DFT results

Task: estimate the PBE0-D3(BJ)/SMD//B3LYP-D4 with 12 explicit outer waters result for the reaction of [Fe(H2O)6]³⁺ with NO2⁻ in water to give [Fe(NO2)(H2O)5]²⁺ and H2O (ligand, in any protonation state: nitrite) (remark: the same calculation in ωB97M-V/SMD missed its lab check; the method's mean absolute error on like measurements is 2.2 log units).
Answer: log K for binding at 25 °C -0.3

Q: What does ωB97M-V/SMD//B3LYP-D4 with 12 explicit outer waters give for the aqueous equilibrium [Sn(H2O)5]²⁺ + C6H4O2²⁻ ⇌ [Sn(C6H4O2)(H2O)2] + 3 H2O (ligand, in any protonation state: catecholate) (remark: this method missed its lab check; the method's mean absolute error on like measurements is 1.8 log units)?
A: The log K for binding at 25 °C is 19.5 and the standard reaction free energy ΔG° at 25 °C is -111.1 kJ/mol.

Task: estimate the PBE0-D3(BJ)/SMD//B3LYP-D4 with 12 explicit outer waters result for the aqueous equilibrium [Ag(CN)3]²⁻ + CN⁻ ⇌ [Ag(CN)4]³⁻ (ligand, in any protonation state: cyanide) (remark: the same calculation in ωB97M-V/SMD missed its lab check; the method's mean absolute error on like measurements is 2.2 log units).
Answer: log K for binding at 25 °C -4.9

Q: What does LC-ωPBE-D3(BJ)/SMD//B3LYP-D4 with no outer waters give for the aqueous equilibrium [Sr(H2O)9]²⁺ + HPO4²⁻ ⇌ [Sr(HPO4)(H2O)7] + 2 H2O (ligand, in any protonation state: phosphate) (remark: the same calculation in ωB97M-V/SMD missed its lab check; the method's mean absolute error on like measurements is 8.8 log units)?
A: The log K for binding at 25 °C is 8.7.

Q: What does PBE0-D3(BJ)/SMD//B3LYP-D4 with 12 explicit outer waters give for C3H3NS binding to [Ru(H2O)6]³⁺ in water (giving [Ru(C3H3NS)(H2O)5]³⁺ + H2O) (ligand, in any protonation state: thiazole) (remark: the same calculation in ωB97M-V/SMD missed its lab check; the method's mean absolute error on like measurements is 2.2 log units)?
A: The log K for binding at 25 °C is 8.0.

Q: What does PBE0-D3(BJ)/SMD//B3LYP-D4 with no outer waters give for the complexation equilibrium [Ag(H2O)5]⁺ + C5H7O2⁻ ⇄ [Ag(C5H7O2)(H2O)] + 4 H2O in water (ligand, in any protonation state: acetylacetonate) (remark: the same calculation in ωB97M-V/SMD missed its lab check; the method's mean absolute error on like measurements is 8.8 log units; a structure keeps a stray imaginary mode)?
A: The log K for binding at 25 °C is 11.1.

Q: What does PBE0-D3(BJ)/SMD//B3LYP-D4 with 12 explicit outer waters give for the complex formation equilibrium NH3 + [Pb(NH3)3(H2O)2]²⁺ ⇌ [Pb(NH3)4(H2O)]²⁺ + H2O in aqueous medium (remark: the same calculation in ωB97M-V/SMD missed its lab check; the method's mean absolute error on like measurements is 2.2 log units)?
A: The log K for binding at 25 °C is -0.2.

Q: What does ωB97M-V/C-PCM//B3LYP-D4 with no outer waters give for the aqueous equilibrium [Co(H2O)6]³⁺ + H3SiO4⁻ ⇌ [Co(H3SiO4)(H2O)5]²⁺ + H2O (ligand, in any protonation state: silicate) (remark: the same calculation in ωB97M-V/SMD missed its lab check)?
A: The log K for binding at 25 °C is 34.3.

Q: What does ωB97M-V/C-PCM//B3LYP-D4 with no outer waters give for NH3 binding to [In(H2O)6]³⁺ in water (giving [In(NH3)(H2O)5]³⁺ + H2O) (remark: the same calculation in ωB97M-V/SMD missed its lab check)?
A: The log K for binding at 25 °C is 10.9.

Q: What does r²SCAN-D4/SMD//B3LYP-D4 with 12 explicit outer waters give for NH3 binding to [Cr(NH3)4(H2O)2]³⁺ in water (giving [Cr(NH3)5(H2O)]³⁺ + H2O) (remark: the same calculation in ωB97M-V/SMD missed its lab check; the method's mean absolute error on like measurements is 1.9 log units)?
A: The log K for binding at 25 °C is 3.9.

Task: estimate the PBE0-D3(BJ)/SMD//B3LYP-D4 with no outer waters result for the aqueous equilibrium [Co(H2O)6]²⁺ + C4H4O5²⁻ ⇌ [Co(C4H4O5)(H2O)3] + 3 H2O (ligand, in any protonation state: L-malate) (remark: the same calculation in ωB97M-V/SMD missed its lab check; the method's mean absolute error on like measurements is 8.8 log units).
Answer: log K for binding at 25 °C 13.6

Q: What does ωB97M-V/C-PCM//B3LYP-D4 with no outer waters give for the aqueous equilibrium [MoF3(H2O)3] + F⁻ ⇌ [MoF4(H2O)2]⁻ + H2O (remark: the same calculation in ωB97M-V/SMD missed its lab check)?
A: The log K for binding at 25 °C is 14.9.

Task: estimate the r²SCAN-D4/SMD//B3LYP-D4 with 12 explicit outer waters result for the solution-phase equilibrium C2H3O2⁻ + [Sn(H2O)5]²⁺ ⇌ [Sn(C2H3O2)(H2O)3]⁺ + 2 H2O (solvent: water) (ligand, in any protonation state: acetate) (remark: the same calculation in ωB97M-V/SMD missed its lab check; the method's mean absolute error on like measurements is 1.9 log units).
Answer: log K for binding at 25 °C 1.6

Task: estimate the LC-ωPBE-D3(BJ)/SMD//B3LYP-D4 with no outer waters result for the displacement of one H2O from [Ni(H2O)6]²⁺(aq) by S2O3²⁻(aq) to form [Ni(S2O3)(H2O)5](aq) (ligand, in any protonation state: thiosulfate) (remark: the same calculation in ωB97M-V/SMD missed its lab check; the method's mean absolute error on like measurements is 8.8 log units).
Answer: log K for binding at 25 °C 13.4

Task: estimate the r²SCAN-D4/SMD//B3LYP-D4 with no outer waters result for the aqueous equilibrium [Co(H2O)6]³⁺ + HO2⁻ ⇌ [Co(HO2)(H2O)5]²⁺ + H2O (ligand, in any protonation state: peroxide) (remark: the same calculation in ωB97M-V/SMD missed its lab check; the method's mean absolute error on like measurements is 8.8 log units; a ligand is largely a radical, so the oxidation state is only formal).
Answer: log K for binding at 25 °C 32.8

Q: What does r²SCAN-D4/SMD//B3LYP-D4 with no outer waters give for the complexation equilibrium [Zn(C2H4NO2)(H2O)4]⁺ + C2H4NO2⁻ ⇄ [Zn(C2H4NO2)2(H2O)2] + 2 H2O in water (ligand, in any protonation state: glycinate) (remark: the same calculation in ωB97M-V/SMD missed its lab check; the method's mean absolute error on like measurements is 8.8 log units)?
A: The log K for binding at 25 °C is 11.0.

Q: What does r²SCAN-D4/SMD//B3LYP-D4 with no outer waters give for the reaction of [Fe(H2O)6]³⁺ with C6H5O⁻ in water to give [Fe(C6H5O)(H2O)5]²⁺ and H2O (ligand, in any protonation state: phenolate) (remark: the same calculation in ωB97M-V/SMD missed its lab check; the method's mean absolute error on like measurements is 8.8 log units; a ligand is largely a radical, so the oxidation state is only formal)?
A: The log K for binding at 25 °C is 26.8.

Task: estimate the ωB97M-V/SMD//B3LYP-D4 with 12 explicit outer waters result for the reaction of [Fe(H2O)6]³⁺ with C2H2N3⁻ in water to give [Fe(C2H3N3)(OH)(H2O)4]²⁺ and H2O (ligand, in any protonation state: 1,2,3-triazole) (remark: this method missed its lab check; the method's mean absolute error on like measurements is 1.8 log units).
Answer: log K for binding at 25 °C 6.7 and standard reaction free energy ΔG° at 25 °C -38.5 kJ/mol

Q: What does DLPNO-CCSD(T)/CBS//B3LYP-D4 plus ωB97M-V/SMD solvation with no outer waters give for the ligand-exchange equilibrium [Sc(H2O)7]³⁺ + C2H4NO2⁻ ⇄ [Sc(C2H5NO2)(OH)(H2O)4]²⁺ + 2 H2O in aqueous medium (ligand, in any protonation state: glycinate) (remark: the same calculation in ωB97M-V/SMD missed its lab check; the method's mean absolute error on like measurements is 9.5 log units)?
A: The log K for binding at 25 °C is 18.4.

Q: What does ωB97M-V/C-PCM//B3LYP-D4 with no outer waters give for [Ga(H2O)6]^3+ + C2H6O7P2^2- = [Ga(C2H6O7P2)(H2O)4]^+ + 2 H2O (aqueous) (ligand, in any protonation state: 1-hydroxyethane-1,1-diphosphonate) (remark: the same calculation in ωB97M-V/SMD missed its lab check)?
A: The log K for binding at 25 °C is 40.6.

Task: estimate the r²SCAN-D4/SMD//B3LYP-D4 with no outer waters result for the reaction of [Au(H2O)4]³⁺ with C2H4NO2⁻ in water to give [Au(C2H5NO2)(OH)(H2O)2]²⁺ and H2O (ligand, in any protonation state: glycinate) (remark: the same calculation in ωB97M-V/SMD missed its lab check; the method's mean absolute error on like measurements is 8.8 log units).
Answer: log K for binding at 25 °C 44.4

Q: What does ωB97M-V/C-PCM//B3LYP-D4 with no outer waters give for the complex formation equilibrium C2H8N2 + [Cu(C2H8N2)(H2O)3]²⁺ ⇌ [Cu(C2H8N2)2(H2O)2]²⁺ + H2O in aqueous medium (ligand, in any protonation state: ethylenediamine) (remark: the same calculation in ωB97M-V/SMD missed its lab check)?
A: The log K for binding at 25 °C is 17.9.

Task: estimate the r²SCAN-D4/SMD//B3LYP-D4 with no outer waters result for the aqueous complexation reaction [Cr(H2O)6]³⁺ + HPO4²⁻ = [Cr(HPO4)(H2O)5]⁺ + H2O (ligand, in any protonation state: phosphate) (remark: the same calculation in ωB97M-V/SMD missed its lab check; the method's mean absolute error on like measurements is 8.8 log units).
Answer: log K for binding at 25 °C 27.9

Q: What does ωB97M-V/SMD//B3LYP-D4 with 12 explicit outer waters plus a DLPNO-CCSD(T) correction found without them give for the complex formation equilibrium C2H3N3 + [Ru(H2O)6]²⁺ ⇌ [Ru(C2H3N3)(H2O)5]²⁺ + H2O in aqueous medium (ligand, in any protonation state: 1,2,4-triazole) (remark: the same calculation in ωB97M-V/SMD missed its lab check; the method's mean absolute error on like measurements is 2.3 log units; a structure keeps a stray imaginary mode)?
A: The log K for binding at 25 °C is 8.6.

Task: estimate the DLPNO-CCSD(T)/CBS//B3LYP-D4 plus ωB97M-V/SMD solvation with no outer waters result for the formation of [Zn(C3H2O4)2(H2O)]²⁻ from [Zn(C3H2O4)(H2O)4] and C3H2O4²⁻ with release of 3 H2O in aqueous solution (ligand, in any protonation state: malonate) (remark: the same calculation in ωB97M-V/SMD missed its lab check; the method's mean absolute error on like measurements is 9.5 log units).
Answer: log K for binding at 25 °C 12.0

Q: What does LC-ωPBE-D3(BJ)/SMD//B3LYP-D4 with no outer waters give for C2H7NO binding to [Cr(H2O)6]³⁺ in water (giving [Cr(C2H7NO)(H2O)5]³⁺ + H2O) (ligand, in any protonation state: ethanolamine) (remark: the same calculation in ωB97M-V/SMD missed its lab check; the method's mean absolute error on like measurements is 8.8 log units)?
A: The log K for binding at 25 °C is 11.7.

Task: estimate the r²SCAN-D4/SMD//B3LYP-D4 with 12 explicit outer waters result for the complex formation equilibrium C3H4N2 + [Pd(H2O)4]²⁺ ⇌ [Pd(C3H4N2)(H2O)3]²⁺ + H2O in aqueous medium (ligand, in any protonation state: pyrazole) (remark: the same calculation in ωB97M-V/SMD missed its lab check; the method's mean absolute error on like measurements is 1.9 log units; a structure keeps a stray imaginary mode).
Answer: log K for binding at 25 °C 9.6

Q: What does r²SCAN-D4/SMD//B3LYP-D4 with no outer waters give for the aqueous equilibrium [Ce(H2O)8]³⁺ + NH2OH ⇌ [Ce(NH2OH)(H2O)7]³⁺ + H2O (ligand, in any protonation state: hydroxylamine) (remark: the same calculation in ωB97M-V/SMD missed its lab check; the method's mean absolute error on like measurements is 8.8 log units; Ce's f orbital was held fixed, which can move it by several kJ/mol)?
A: The log K for binding at 25 °C is 1.4.

Q: What does DLPNO-CCSD(T)/CBS//B3LYP-D4 plus ωB97M-V/SMD solvation with no outer waters give for the reaction of [Au(H2O)4]³⁺ with C3H3N2⁻ in water to give [Au(C3H4N2)(OH)(H2O)2]²⁺ and H2O (ligand, in any protonation state: pyrazole) (remark: the same calculation in ωB97M-V/SMD missed its lab check; the method's mean absolute error on like measurements is 9.5 log units)?
A: The log K for binding at 25 °C is 54.5.

Task: estimate the LC-ωPBE-D3(BJ)/SMD//B3LYP-D4 with no outer waters result for the reaction of [Fe(H2O)6]³⁺ with C7H5N2⁻ in water to give [Fe(C7H6N2)(OH)(H2O)4]²⁺ and H2O (ligand, in any protonation state: benzimidazole) (remark: the same calculation in ωB97M-V/SMD missed its lab check; the method's mean absolute error on like measurements is 8.8 log units).
Answer: log K for binding at 25 °C 29.8

Q: What does ωB97M-V/SMD//B3LYP-D4 with 12 explicit outer waters give for aqueous complex formation ([Ni(H2O)6]^2+ + H3SiO4^- = [Ni(H3SiO4)(H2O)5]^+ + H2O) (ligand, in any protonation state: silicate) (remark: this method missed its lab check; the method's mean absolute error on like measurements is 1.8 log units)?
A: The log K for binding at 25 °C is 4.1 and the standard reaction free energy ΔG° at 25 °C is -23.2 kJ/mol.

Q: What does ωB97M-V/SMD//B3LYP-D4 with 12 explicit outer waters plus a DLPNO-CCSD(T) correction found without them give for the formation of [PtCl5(H2O)]⁻ from [PtCl4(H2O)2] and Cl⁻ in water with release of H2O (remark: the same calculation in ωB97M-V/SMD missed its lab check; the method's mean absolute error on like measurements is 2.3 log units)?
A: The log K for binding at 25 °C is 3.1.